rev-vdW-DF2 predicts that VCu3 (Fm-3m) has a calculated band gap of 0.00 eV.
DFT-HSE06 predicts that Co2 Hf4 Ni1 Pt1 (Pm) has a calculated band gap of 0.00 eV.